r²SCAN gives an O atom (bonded to 2 In and 1 Zn; 3.05 Å from the defect) at an O vacancy (charge +2; the missing O was bonded to 2 In, 1 Ga and 1 Zn; nearest metals In at 2.1 Å, Zn at 2.3 Å, Ga at 2.5 Å, In at 2.7 Å and In at 3.4 Å) in a-InGaZnO (In:Ga:Zn = 4:2:3) (remark: such values missed their lab check; a learned potential made the glass) a ¹⁷O C_Q of 5.49 MHz and a η_Q of 0.54.
rev-vdW-DF2 gives the surface reaction SiH2I2_ads → SiHI2_ads + H_ads on Ti5Si3(0001), Si/Ti termination (remark: not checked against measurements; the program warned about an electronic state; an adsorbate has partly split) a ΔE_r (each adsorbed species calculated separately) of -1.29 eV.